Computed values

r2SCAN on r2SCAN+rVV10 geometries run on amorphous HfO2 with a surface fluorine density of 6.7 nm⁻², surface Hf atom (bonded to 6 O, and to Cl of the adsorbate; 4.0 Å below the adsorbate-free surface's top heavy atom) beside intact adsorbed Cl2, θ = 0.84 nm⁻² (remark: one small patch, and a learned potential made the glass; the surface is metastable, as it has a lower form) finished: Bader charge of Hf (ground state) = 2.58 e, Bader charge of Hf (with the core hole, counting its charge) = 2.73 e